(10-10) La3CoGa3Ge2 surface [P-62m], d_slab = 6.2 Å / PBEsol / net magnetic moment: 0.00 μB/atom
(110) CoPtNi3 surface [I4mm], d_slab = 7.3 Å / PBEsol / net magnetic moment: 0.82 μB/atom
V3InO6 [R3] / r2SCAN / net magnetic moment: 0.60 μB/atom
(110) CrCoB surface [Fmmm], d_slab = 3.5 Å / PBEsol+SOC (remark: doubtful) / net magnetic moment: 0.61 μB/atom